Q: What does DFT-r2SCAN give for tetragonal HfNiRhZn (I-4m2, no. 119)?
A: The formation energy is -0.62 eV per atom.

Task: estimate the r2SCAN+rVV10 result for monoclinic BiCrS3 (P21/m, no. 11).
Answer: hole mass within layers 1.2 m_e, hole density of states mass 2.1 m_e, effective density of valence states at 300 K 7.7e+19 per cm³, distance to the next valence band of its spin 0.66 eV and distance to the valence top of the other spin 0.00 eV